LaSr3P3 (space group R3c) was studied in r2SCAN, of the electrons alone, at long wavelengths, where its Δn equals 0.063 and its refraction index equals 2.929.

Within r2SCAN, of the electrons alone, at long wavelengths, MgZn3O4 (space group Pm-3m) is found to have a Δn of 0.000 and a refraction index of 2.077.

Ge4Si5O18 (space group C2) was studied in r2SCAN, of the electrons alone, at long wavelengths, where its Δn equals 0.011 and its refraction index equals 1.619.

Within PBEsol+U, of the electrons alone, at long wavelengths, dicalcium manganate (space group I41/acd) is found to have a Δn of 0.173 and a refraction index of 2.468.

Within r2SCAN0, of the electrons alone, at long wavelengths, Ba2CdB2O6 (space group Ccce) is found to have a Δn of 0.102 and a refraction index of 1.657.

ordered LaGa1.5Al0.5N3 (space group P1) was studied in r2SCAN, of the electrons alone, at long wavelengths, where its Δn equals 0.089 and its refraction index equals 2.476.

ordered PbZr0.75Ti0.25O3 (space group R3m) was studied in HSE06, of the electrons alone, at long wavelengths, where its Δn equals 0.068 and its refraction index equals 2.312.

Within r2SCAN, of the electrons alone, at long wavelengths, TiHf2GeO8 (space group I-4) is found to have a Δn of 0.129 and a refraction index of 2.204.

CdTl2Te2 (space group Ibam) was studied in r2SCANh, of the electrons alone, at long wavelengths, where its Δn equals 0.035 and its refraction index equals 3.085.

Within r2SCANh, of the electrons alone, at long wavelengths, NbInO3 (space group R-3) is found to have a Δn of 0.151 and a refraction index of 2.299.

GaInCdGeN4 (space group Pc) was studied in r2SCANh, of the electrons alone, at long wavelengths, where its Δn equals 0.038 and its refraction index equals 2.421.

W2NdPrN6 (space group Pc) was studied in r2SCANh, of the electrons alone, at long wavelengths, where its Δn equals 0.329 and its refraction index equals 3.223.

AuBTe2 (space group I-42d) was studied in HSE06+D3, of the electrons alone, at long wavelengths, where its Δn equals 0.101 and its refraction index equals 3.453.

Ta2Mg5CaO2N6 (space group P1) was studied in r2SCAN, of the electrons alone, at long wavelengths, where its Δn equals 0.374 and its refraction index equals 2.491.

Within r2SCAN, of the electrons alone, at long wavelengths, ordered Hf0.75Zr0.25O2 (space group P1) is found to have a Δn of 0.087 and a refraction index of 2.150.

dolomite-type barium titanium borate was studied in r2SCANh, of the electrons alone, at long wavelengths, where its Δn equals 0.200 and its refraction index equals 1.904.